Computed values

[PET-OMat-S+D3(BJ) (machine-learned potential)] tetragonal BaCuAs [I41md, tetragonal]: shear modulus (Hill average) = 33.17 GPa, Young's modulus (Hill average) = 82.91 GPa, elastic constant C11 = 92.27 GPa, elastic constant C12 = 33.85 GPa, elastic constant C13 = 32.25 GPa, elastic constant C33 = 118.6 GPa
[SevenNet-0 (machine-learned potential)] monoclinic Fe2PdPtTe8 [C2/m, monoclinic]: shear modulus (Hill average) = 10.20 GPa, Young's modulus (Hill average) = 28.38 GPa, highest zone-centre vibration of the computed cell = 219.5 cm⁻¹, energy of mixing from FePdTe4 and FePtTe4 in the P2/m structure = 2.334 meV/atom, Poisson's ratio (Hill average) = 0.392, longitudinal speed of sound in a polycrystal = 2.655 km/s
[PET-OMat-S (machine-learned potential)] orthorhombic CaMg2S3 [Immm, orthorhombic]: shear modulus (Hill average) = 43.77 GPa, Young's modulus (Hill average) = 107.5 GPa, Poisson's ratio (Hill average) = 0.228, longitudinal speed of sound in a polycrystal = 6.917 km/s, transverse speed of sound in a polycrystal = 4.108 km/s, elastic Debye temperature = 501.2 K
[PET-OMat-S+D3(BJ) (machine-learned potential)] AuPS2 [Pm]: shear modulus (Hill average) = 15.97 GPa, Young's modulus (Hill average) = 40.56 GPa, Poisson's ratio (Hill average) = 0.270
[GGA-PBEsol] monoclinic Ba2Bi2O2Te3 [C2/m, monoclinic]: shear modulus (Hill average) = 20.15 GPa, Young's modulus (Hill average) = 50.84 GPa, Poisson's ratio (Hill average) = 0.261, longitudinal speed of sound in a polycrystal = 2.991 km/s, transverse speed of sound in a polycrystal = 1.701 km/s
[r²SCAN] Cs2MgCrH6 [P-3m1]: shear modulus (Hill average) = 11.83 GPa, Young's modulus (Hill average) = 29.71 GPa, elastic constant C11 = 32.23 GPa, elastic constant C12 = 13.37 GPa, elastic constant C13 = 1.26 GPa, elastic constant C33 = 98.50 GPa
[MACE-MPA-0 (machine-learned potential)] trigonal Zr2NiAu3Al2 [P3m1, trigonal]: shear modulus (Hill average) = 58.57 GPa, Young's modulus (Hill average) = 154.1 GPa, elastic constant C11 = 212.6 GPa, elastic constant C12 = 117.8 GPa, elastic constant C13 = 85.70 GPa, elastic constant C33 = 252.8 GPa
[GGA-PBEsol] monoclinic ordered Cd0.25Hg0.25Zn0.5Te0.75Se0.25 [Pm, monoclinic]: shear modulus (Hill average) = 17.95 GPa, Young's modulus (Hill average) = 47.86 GPa, highest zone-centre vibration of the computed cell = 200.8 cm⁻¹, energy of mixing from CdHgZn2Te4 and CdHgZn2Se4 in the Pm structure = -4.209 meV/atom, Poisson's ratio (Hill average) = 0.333, longitudinal speed of sound in a polycrystal = 3.358 km/s
[PET-OMat-S (machine-learned potential)] Co4PdNi [Amm2]: shear modulus (Hill average) = 80.24 GPa, Young's modulus (Hill average) = 208.8 GPa, Poisson's ratio (Hill average) = 0.301, longitudinal speed of sound in a polycrystal = 5.442 km/s, transverse speed of sound in a polycrystal = 2.905 km/s, elastic Debye temperature = 426.0 K
[MACE-MPA-0 (machine-learned potential)] orthorhombic HfPTe [Immm, orthorhombic]: shear modulus (Hill average) = 34.90 GPa, Young's modulus (Hill average) = 86.41 GPa, Poisson's ratio (Hill average) = 0.238, longitudinal speed of sound in a polycrystal = 3.528 km/s, transverse speed of sound in a polycrystal = 2.068 km/s, elastic Debye temperature = 240.5 K
[MACE-MPA-0 (machine-learned potential)] orthorhombic Zr2VN3 [Immm, orthorhombic]: shear modulus (Hill average) = 113.3 GPa, Young's modulus (Hill average) = 290.8 GPa, Poisson's ratio (Hill average) = 0.283, longitudinal speed of sound in a polycrystal = 7.443 km/s, transverse speed of sound in a polycrystal = 4.096 km/s, elastic Debye temperature = 606.0 K
[PET-OMat-S (machine-learned potential)] monoclinic Fe3In4 [C2/m, monoclinic]: shear modulus (Hill average) = 38.17 GPa, Young's modulus (Hill average) = 98.33 GPa, highest zone-centre vibration of the computed cell = 232.9 cm⁻¹, Poisson's ratio (Hill average) = 0.288, longitudinal speed of sound in a polycrystal = 3.956 km/s, transverse speed of sound in a polycrystal = 2.158 km/s
[PET-OMat-S+D3(BJ) (machine-learned potential)] triclinic ordered ZrIBr0.75Cl0.25 [P1, triclinic]: shear modulus (Hill average) = 16.40 GPa, Young's modulus (Hill average) = 41.26 GPa, highest zone-centre vibration of the computed cell = 282.5 cm⁻¹, energy of mixing from ZrICl and ZrIBr in the Cm structure = 1.055 meV/atom, Poisson's ratio (Hill average) = 0.258
[GGA-PBEsol] orthorhombic InAl2P2As [Imm2, orthorhombic]: shear modulus (Hill average) = 37.86 GPa, Young's modulus (Hill average) = 97.27 GPa, Poisson's ratio (Hill average) = 0.285, longitudinal speed of sound in a polycrystal = 5.818 km/s, transverse speed of sound in a polycrystal = 3.192 km/s, elastic Debye temperature = 373.8 K
[GGA-PBEsol] rhombohedral ordered Mg0.4Zn0.6S0.8Te0.2 [R3m, rhombohedral]: shear modulus (Hill average) = 17.28 GPa, Young's modulus (Hill average) = 47.35 GPa, elastic constant C11 = 94.41 GPa, elastic constant C12 = 45.29 GPa, elastic constant C13 = 37.51 GPa, elastic constant C33 = 117.8 GPa
[PET-OMat-S (machine-learned potential)] tetragonal Y4RuNi3 [P4/mmm, tetragonal]: shear modulus (Hill average) = 35.31 GPa, Young's modulus (Hill average) = 93.31 GPa, elastic constant C11 = 153.9 GPa, elastic constant C12 = 52.44 GPa, elastic constant C13 = 57.65 GPa, elastic constant C33 = 139.9 GPa
[MACE-MPA-0 (machine-learned potential)] La3Co2Ga3 [C2/m]: shear modulus (Hill average) = 34.16 GPa, Young's modulus (Hill average) = 86.97 GPa, Poisson's ratio (Hill average) = 0.273, longitudinal speed of sound in a polycrystal = 3.929 km/s, transverse speed of sound in a polycrystal = 2.195 km/s, elastic Debye temperature = 260.5 K
[MACE-MPA-0 (machine-learned potential)] trigonal ordered Ga0.75Al0.25BN2 [P3m1, trigonal]: shear modulus (Hill average) = 125.2 GPa, Young's modulus (Hill average) = 322.2 GPa, elastic constant C11 = 407.1 GPa, elastic constant C12 = 164.7 GPa, elastic constant C13 = 128.0 GPa, elastic constant C33 = 630.9 GPa
[GGA-PBEsol] SnSiO4 [C2221]: shear modulus (Hill average) = 15.79 GPa, Young's modulus (Hill average) = 30.52 GPa, Poisson's ratio (Hill average) = -0.034, longitudinal speed of sound in a polycrystal = 2.918 km/s, transverse speed of sound in a polycrystal = 2.097 km/s, elastic Debye temperature = 266.6 K
[PET-OMat-S (machine-learned potential)] tetragonal IrNi5Zn4 [P4/mmm, tetragonal]: shear modulus (Hill average) = 73.13 GPa, Young's modulus (Hill average) = 191.2 GPa, elastic constant C11 = 261.4 GPa, elastic constant C12 = 101.6 GPa, elastic constant C13 = 142.5 GPa, elastic constant C33 = 194.2 GPa
[PET-OMat-S (machine-learned potential)] trigonal BaMgAg2In2 [P-3m1, trigonal]: shear modulus (Hill average) = 14.61 GPa, Young's modulus (Hill average) = 39.03 GPa, elastic constant C11 = 72.37 GPa, elastic constant C12 = 46.04 GPa, elastic constant C13 = 19.39 GPa, elastic constant C33 = 55.23 GPa
[PET-OMAD-S (machine-learned potential)] tetragonal Sc4TiN5 [I4/mmm, tetragonal]: shear modulus (Hill average) = 174.0 GPa, Young's modulus (Hill average) = 410.2 GPa, elastic constant C11 = 442.3 GPa, elastic constant C12 = 106.5 GPa, elastic constant C13 = 92.06 GPa, elastic constant C33 = 450.5 GPa
[PET-OMAD-S (machine-learned potential)] triclinic ordered Ba1.75Sr0.25GeAs2 [P1, triclinic]: shear modulus (Hill average) = 20.41 GPa, Young's modulus (Hill average) = 51.42 GPa, highest zone-centre vibration of the computed cell = 266.4 cm⁻¹, energy of mixing from Ba2GeAs2 and Sr2GeAs2 in the P21/c structure = 3.083 meV/atom, Poisson's ratio (Hill average) = 0.260, longitudinal speed of sound in a polycrystal = 3.433 km/s
[EAM (force field)] tetragonal Ti12CuNi3 [I4/mmm, tetragonal]: shear modulus (Hill average) = 35.36 GPa, Young's modulus (Hill average) = 96.09 GPa, highest zone-centre vibration of the computed cell = 293.3 cm⁻¹, Poisson's ratio (Hill average) = 0.359, longitudinal speed of sound in a polycrystal = 5.520 km/s, transverse speed of sound in a polycrystal = 2.590 km/s